First-principles data

## WIrCu (P4/nmm), on the lattice of RuIrCu
DFT-PBEsol results
c-axis resistivity scaling figure of merit (ρ0λ): 14.36 10⁻¹⁶ Ω m²

## Co2HfSi2 (I4/mmm)
DFT-PBEsol results
c-axis resistivity scaling figure of merit (ρ0λ): 8.105 10⁻¹⁶ Ω m²

## trigonal dizirconium carbide (Zr₂C) (P-3m1)
DFT-PBEsol results
c-axis resistivity scaling figure of merit (ρ0λ): 32.35 10⁻¹⁶ Ω m²

## tetragonal SrRuGe₃ (I4mm)
DFT-PBEsol results
c-axis resistivity scaling figure of merit (ρ0λ): 18.03 10⁻¹⁶ Ω m²